DFT results

CaTi3N4 (R-3m)
functional: GGA-PBEsol
PBEsol (∂P/∂T)_V at 300 K: 6.07 MPa/K

palladium diarsenide (Pnnm)
functional: GGA-PBEsol
PBEsol (∂P/∂T)_V at 300 K: 3.21 MPa/K